Simulation summary

According to r2SCAN, tetragonal LiCaB$_{9}$ (lithium calcium boride) (space group P4/mmm, tetragonal) has a K$_{0}$ of 148 GPa. At the r2SCAN level, orthorhombic In$_{3}$AlO$_{6}$ (indium aluminum oxide) (space group Pnma, orthorhombic) shows a K$_{0}$ of 158 GPa. According to r2SCAN, tetragonal Mo$_{4}$Ge$_{3}$Si$_{5}$ (space group P4/nmm, tetragonal) has a K$_{0}$ of 201 GPa. At the r2SCAN+rVV10 level, Hg3(BF4)AsS (space group P3m1) shows a K$_{0}$ of 24 GPa.